With r²SCAN, we obtain for ZrTi2C in P63/mmc a total magnetic moment per atom of 0.0 μ_B/atom.

Calculations on Lu2Co3NiTl2 in Pmm2 with r²SCAN (remark: the magnetic order is undecided) yield a total magnetic moment per atom of 0.7 μ_B/atom.